Formula	Case	Theory	Remark	Energy barrier relative to the adsorbed reactants [eV]	Overall E_a (max. rise from any state to a later state, incl. desorption) [eV]
α-cristobalite SiO2(101) with 4.9 single silanols per nm²	reaction Zn-O-H* + SiH(NMe2)3 → Zn-O-SiH(NMe2)2* + HNMe2 (next cycle's ligand exchange; following O-H* + ZnMe2 → O-ZnMe* + CH4 and then O-ZnMe* + H2O → O-Zn(OH)* + CH4; the grafted Zn is bonded to one O and one OH of the surface), 1.63 nm² cell	HSE06-D3(BJ)//r2SCAN+rVV10	r2SCAN+rVV10 missed its lab check on barriers; a higher saddle may lie on the way; other bonds change too; the barrier may be largely the molecule's release from another site; the reference surface relaxed to a lower form	0.41	0.41